Computed values

| compound | symmetry | case | functional | grain-interior phonon thermal conductivity parallel to a at 100 nm grain size [W/mK] | lattice contribution to the thermal conductivity along b within one grain of size 100 nm [W/mK] | c-axis κph within one 100 nm crystallite [W/mK] |
|---|---|---|---|---|---|---|
| monoclinic Ba₂SiO₄ (barium orthosilicate) | P2₁/m | at T = 300 K | r2SCAN | 1.1 | 1.1 | 1.3 |
| hexagonal NaPO₃NH₃ (monosodium phosphoramidate) | P6₃ | at T = 300 K | r2SCAN | 2.5 | 2.5 | 2.4 |